Computed values

Formula & Space group & Case & Method & Remark & Result \\
\hline
6H-ZnS & P63mc & -1.5% uniaxial strain along [11-20] & Stillinger-Weber (force field) & - & strain-induced change in total energy 0.996 meV atom⁻¹; uniaxial stress (+ tensile, − compressive) -1.188 GPa \\
GeSnSTe & R3m & [11-20]–[0001] shear strain: +1.8% & r²SCAN & - & strain-induced change in total energy 0.739 meV atom⁻¹; shear stress 0.478 GPa \\
In7GaSe4S4 & P3m1 & (0001)-plane biaxial strain: +1.5% & rev-vdW-DF2 & - & strain-induced change in total energy 2.912 meV atom⁻¹; average in-plane stress (tensile positive) 1.133 GPa \\
HfSnO4 & Pmn2_1 & uniaxial strain ∥ [001]: +2% & DFT-LDA & - & strain-induced change in total energy 1.623 meV atom⁻¹; uniaxial stress (+ tensile, − compressive) 2.228 GPa \\
Yb2Eu2Bi2O & I4/mmm & (001)-plane biaxial strain: +3% & MACE-MPA-0 (machine-learned potential) & - & strain-induced change in total energy 17.71 meV atom⁻¹; average in-plane stress (tensile positive) 3.146 GPa \\
ZrNbO4 & R-3m & uniaxial strain ∥ [0001]: +1% & PET-MAD-S 1.6 (machine-learned potential) & - & strain-induced change in total energy 0.813 meV atom⁻¹; uniaxial stress (+ tensile, − compressive) 2.336 GPa \\
Zn2SiO4-V & Imma & -3.6% biaxial strain in the (100) plane, other dimensions held & GGA-PBEsol & - & strain-induced change in total energy 37.68 meV atom⁻¹; average in-plane stress (tensile positive) -17.92 GPa \\
NiMoF6 & R-3 & -1.2% uniaxial strain along [0001] & MACE-MPA-0 (machine-learned potential) & - & strain-induced change in total energy 0.381 meV atom⁻¹; uniaxial stress (+ tensile, − compressive) -0.680 GPa \\
TaCo2Al & Fm-3m & -1% biaxial strain in the (110) plane & MACE-MPA-0 (machine-learned potential) & - & strain-induced change in total energy 3.206 meV atom⁻¹; average in-plane stress (tensile positive) -4.075 GPa \\
NbAs & I4_1md & uniaxial strain ∥ [110]: -1.5% & r²SCAN & - & strain-induced change in total energy 4.317 meV atom⁻¹; uniaxial stress (+ tensile, − compressive) -5.123 GPa \\
titanite-type CaGe2O5 & C2/c & (100)-plane biaxial strain: +2.4% & GGA-PBEsol & - & strain-induced change in total energy 11.51 meV atom⁻¹; average in-plane stress (tensile positive) 6.819 GPa \\
MgCd5ZnTe7 & R3m & uniaxial strain ∥ [11-20]: +1% & PET-OMAD-S (machine-learned potential) & - & strain-induced change in total energy 0.367 meV atom⁻¹; uniaxial stress (+ tensile, − compressive) 0.365 GPa \\
BTe & Fmm2 & +2.25% shear strain between [010] and [100] & rev-vdW-DF2 & - & strain-induced change in total energy 0.548 meV atom⁻¹; shear stress 0.374 GPa \\
Sn6Ge5Si & P3m1 & -2.4% biaxial strain in the (0001) plane & SevenNet-l3i5 (machine-learned potential) & - & strain-induced change in total energy 7.469 meV atom⁻¹; average in-plane stress (tensile positive) -1.718 GPa \\
Ca2Cu2ZnO2S2 & I4/mmm & (100)-plane biaxial strain: +3% & SevenNet-l3i5+D3(BJ) (machine-learned potential) & - & strain-induced change in total energy 12.46 meV atom⁻¹; average in-plane stress (tensile positive) 4.441 GPa \\
LuYTl6 & P4/mmm & +4.5% shear strain between [100] and [001] & MACE-MPA-0 (machine-learned potential) & - & strain-induced change in total energy 4.297 meV atom⁻¹; shear stress 1.146 GPa \\
TaO2 & I4_1/a & [110]–[001] shear strain: +4.5% & MACE-MPA-0 (machine-learned potential) & - & strain-induced change in total energy 6.726 meV atom⁻¹; shear stress 4.010 GPa \\
Ti3MoAl2 & P-3m1 & -1.5% uniaxial strain along [0001] & EAM (force field) & - & strain-induced change in total energy 1.984 meV atom⁻¹; uniaxial stress (+ tensile, − compressive) -2.404 GPa \\
Cd3BeS2Te2 & Pm & biaxially strained by +1.5% in the (001) plane, cell otherwise fixed & PET-OMat-S (machine-learned potential) & - & strain-induced change in total energy 3.927 meV atom⁻¹; average in-plane stress (tensile positive) 1.477 GPa \\
BiSe2 & C2/m & (001)-plane biaxial strain: -0.75% & PET-MAD-S 1.6+D3(BJ) (machine-learned potential) & - & strain-induced change in total energy 0.862 meV atom⁻¹; average in-plane stress (tensile positive) -0.678 GPa \\
NiRu7 & P-6m2 & (10-10)-plane biaxial strain: -1.5% & PET-OMAD-S (machine-learned potential) & - & strain-induced change in total energy 11.63 meV atom⁻¹; average in-plane stress (tensile positive) -9.800 GPa \\
Cr3Rh4 & I4/mmm & (001)-plane biaxial strain: +1.5% & GGA-PBEsol & doubtful & strain-induced change in total energy 7.368 meV atom⁻¹ \\
Sc4Pt3Zn & P4/mmm & (001)-plane biaxial strain: -1.6% & SG4 & doubtful & strain-induced change in total energy 5.959 meV atom⁻¹ \\
MoPt & Pmma & uniaxial strain ∥ [100]: -0.5% & PET-MAD-S 1.6 (machine-learned potential) & - & strain-induced change in total energy 0.546 meV atom⁻¹; uniaxial stress (+ tensile, − compressive) -2.309 GPa \\
BaZrO3 & I4/mcm & [100]–[001] shear strain: +6.75% & WC & - & strain-induced change in total energy 17.51 meV atom⁻¹; shear stress 5.821 GPa \\
WMoPd4 & P4/mmm & [001]–[110] shear strain: +4.5% & MACE-MPA-0 (machine-learned potential) & - & strain-induced change in total energy 10.19 meV atom⁻¹; shear stress 4.732 GPa \\
HfZrS2Te2 & - & freestanding sheet, in-plane uniaxial ε = +0.5%, ⊥ shortest lattice translation & GGA-PBEsol & - & strain-induced change in total energy 0.155 meV atom⁻¹; uniaxial stress as force per unit width (positive for tension) 0.316 N/m \\
wurtzite-stannite Ag2HgSnSe4 & - & uniaxial strain ∥ [001]: -2% & GGA-PBEsol & - & strain-induced change in total energy 2.026 meV atom⁻¹; uniaxial stress (+ tensile, − compressive) -1.156 GPa \\
Nb12InAl3 & Pmmm & uniaxial strain ∥ [010]: -1.5% & SevenNet-l3i5 (machine-learned potential) & - & strain-induced change in total energy 2.146 meV atom⁻¹; uniaxial stress (+ tensile, − compressive) -2.587 GPa \\
Ag4WO5 & I4/m & (001)-plane biaxial strain: +2% & r²SCAN & - & strain-induced change in total energy 3.304 meV atom⁻¹; average in-plane stress (tensile positive) 2.169 GPa \\
Al2PAs & Pmn2_1 & uniaxial strain ∥ [010]: -2.4% & GFN1-xTB (tight binding) & - & strain-induced change in total energy 3.542 meV atom⁻¹; uniaxial stress (+ tensile, − compressive) -2.173 GPa \\
MgIn2SiN4 & I-42m & biaxially strained by +2.4% in the (001) plane, cell otherwise fixed & MACE-MPA-0+D3(BJ) (machine-learned potential) & - & strain-induced change in total energy 13.13 meV atom⁻¹; average in-plane stress (tensile positive) 6.466 GPa \\